First-principles data

## Zn4La [Cmcm, #63], (100) surface, thickness t = 12.5 Å
HISS results
remark: doubtful
electronic density of states near the Fermi level (within about 0.2 eV): 0.460 states/eV per atom

## NbHf4C5 [I4/m, #87], (100) surface, thickness t = 14.5 Å
r2SCAN+SOC results
electronic density of states near the Fermi level (within about 0.2 eV): 0.192 states/eV per atom